crystal & space group & system & method & calculated Eg^dir [eV] & experiment \\
\hline
CO2 & R-3m & at 6 GPa & QSGW & 13.21 & - \\
MgTiF6 & Fm-3m & - & RS-DDH+SOC & 9.811 & - \\
LaTeF & P63/mmc & - & DFT-HSE06 & 1.659 & - \\
AlAs & - & (111) in-plane biaxial strain of -0.5% & DFT-HSE06 & 2.929 & unstrained AlAs (zincblende, F-43m): smallest direct gap = 3.03 eV (300 K, excitonic gap, photoluminescence) \\